{"compound": "InBi", "space_group": "P4/nmm, tetragonal", "system": "r2SCAN structure", "method": "HSE06 + Boltzmann transport with a constant relaxation time", "remark": "the same calculation in r2SCAN missed its lab check on Hall coefficients for a constant mean free path; without dispersion, so weakly bound layers or chains may lie too far apart; the mean Hall coefficient's sign depends on the scattering that is assumed", "ordinary R_H (B ∥ a, B → 0, 295 K) [×10⁻¹⁰ m³/C]": -9.16, "low-field ordinary R_H (295 K, H ∥ c) [×10⁻¹⁰ m³/C]": -5.68, "ordinary ⟨R_H⟩ (295 K, B → 0, orientation average) [×10⁻¹⁰ m³/C]": -8.00}
{"compound": "C15b AuBe₅", "system": "r2SCAN structure", "method": "PBEsol + Boltzmann transport with a constant relaxation time", "remark": "the same calculation in r2SCAN missed its lab check on Hall coefficients for a constant mean free path", "ordinary low-field Hall coefficient R_H at 295 K (negative for electrons) [×10⁻¹⁰ m³/C]": -1.12}
{"compound": "Mg4Rh7P6", "space_group": "Im-3m", "system": "r2SCAN structure", "method": "PBEsol + Boltzmann transport with a constant mean free path", "remark": "the same calculation in r2SCAN missed its lab check", "ordinary low-field Hall coefficient R_H at 295 K (negative for electrons) [×10⁻¹⁰ m³/C]": 7.37}
{"compound": "V₂P", "space_group": "Pnma, orthorhombic", "system": "r2SCAN structure, axes b < a < c", "method": "r²SCAN + Boltzmann transport with a constant relaxation time", "remark": "this method missed its lab check on Hall coefficients for a constant mean free path", "ordinary R_H (B ∥ a, B → 0, 295 K) [×10⁻¹⁰ m³/C]": -1.69, "normal Hall coefficient at 295 K (low field along b, negative for n-type conduction) [×10⁻¹⁰ m³/C]": -3.01, "low-field ordinary R_H (295 K, H ∥ c) [×10⁻¹⁰ m³/C]": -1.97, "ordinary ⟨R_H⟩ (295 K, B → 0, orientation average) [×10⁻¹⁰ m³/C]": -2.22}
{"compound": "LaCuPb", "space_group": "P6₃/mmc, hexagonal", "system": "r2SCAN structure", "method": "LAK + Boltzmann transport with a constant relaxation time", "remark": "the same calculation in r2SCAN missed its lab check on Hall coefficients for a constant mean free path; the mean Hall coefficient's sign depends on the scattering that is assumed; so anisotropic that a polycrystal's value can lie far from the mean", "ordinary R_H (B ∥ a, B → 0, 295 K) [×10⁻¹⁰ m³/C]": 25.4, "low-field ordinary R_H (295 K, H ∥ c) [×10⁻¹⁰ m³/C]": 33.1, "ordinary ⟨R_H⟩ (295 K, B → 0, orientation average) [×10⁻¹⁰ m³/C]": 28.0}
{"compound": "L12 ZrPt3", "space_group": "Pm-3m", "system": "r2SCAN structure", "method": "LAK + Boltzmann transport with a constant mean free path", "remark": "the same calculation in r2SCAN missed its lab check; the mean Hall coefficient's sign depends on the scattering that is assumed", "ordinary low-field Hall coefficient R_H at 295 K (negative for electrons) [×10⁻¹⁰ m³/C]": -30.6}
{"compound": "Pd₂Ga", "space_group": "Pnma, orthorhombic", "system": "r2SCAN structure, axes b < a < c", "method": "HSE06 + Boltzmann transport with a constant relaxation time", "remark": "the same calculation in r2SCAN missed its lab check on Hall coefficients for a constant mean free path", "ordinary R_H (B ∥ a, B → 0, 295 K) [×10⁻¹⁰ m³/C]": 1.72, "normal Hall coefficient at 295 K (low field along b, negative for n-type conduction) [×10⁻¹⁰ m³/C]": 0.415, "low-field ordinary R_H (295 K, H ∥ c) [×10⁻¹⁰ m³/C]": 2.29, "ordinary ⟨R_H⟩ (295 K, B → 0, orientation average) [×10⁻¹⁰ m³/C]": 1.47}
{"compound": "LuCuSn", "space_group": "P63/mmc", "system": "r2SCAN structure", "method": "r²SCAN + Boltzmann transport with a constant relaxation time", "remark": "this method missed its lab check on Hall coefficients for a constant mean free path; the mean Hall coefficient's sign depends on the scattering that is assumed", "ordinary R_H (B ∥ a, B → 0, 295 K) [×10⁻¹⁰ m³/C]": 1.67, "low-field ordinary R_H (295 K, H ∥ c) [×10⁻¹⁰ m³/C]": 3.62, "ordinary ⟨R_H⟩ (295 K, B → 0, orientation average) [×10⁻¹⁰ m³/C]": 2.32}
{"compound": "rutile NbO₂", "system": "r2SCAN structure", "method": "r²SCAN + Boltzmann transport with a constant relaxation time", "remark": "this method missed its lab check on Hall coefficients for a constant mean free path; the lattice has imaginary phonons at 295 K in one or more functionals; so anisotropic that a polycrystal's value can lie far from the mean", "ordinary R_H (B ∥ a, B → 0, 295 K) [×10⁻¹⁰ m³/C]": -1.58, "low-field ordinary R_H (295 K, H ∥ c) [×10⁻¹⁰ m³/C]": -2.24, "ordinary ⟨R_H⟩ (295 K, B → 0, orientation average) [×10⁻¹⁰ m³/C]": -1.80}
{"compound": "L12 ScPt3", "space_group": "Pm-3m", "system": "r2SCAN structure", "method": "r²SCAN + Boltzmann transport with a constant relaxation time", "remark": "this method missed its lab check on Hall coefficients for a constant mean free path", "ordinary low-field Hall coefficient R_H at 295 K (negative for electrons) [×10⁻¹⁰ m³/C]": 2.11}
{"compound": "CuNbTe₂", "space_group": "P2₁/m, monoclinic", "system": "r2SCAN structure, axes b < a < c", "method": "LAK + Boltzmann transport with a constant mean free path", "remark": "the same calculation in r2SCAN missed its lab check; so anisotropic that a polycrystal's value can lie far from the mean", "ordinary ⟨R_H⟩ (295 K, B → 0, orientation average) [×10⁻¹⁰ m³/C]": 2.60}
{"compound": "Mo₃S₃Br", "space_group": "R-3, rhombohedral", "system": "r2SCAN structure", "method": "HSE06 + Boltzmann transport with a constant relaxation time", "remark": "the same calculation in r2SCAN missed its lab check on Hall coefficients for a constant mean free path; a component's sign depends on the scattering that is assumed", "ordinary R_H (B ∥ a, B → 0, 295 K) [×10⁻¹⁰ m³/C]": 6.79, "low-field ordinary R_H (295 K, H ∥ c) [×10⁻¹⁰ m³/C]": 8.27, "ordinary ⟨R_H⟩ (295 K, B → 0, orientation average) [×10⁻¹⁰ m³/C]": 7.29}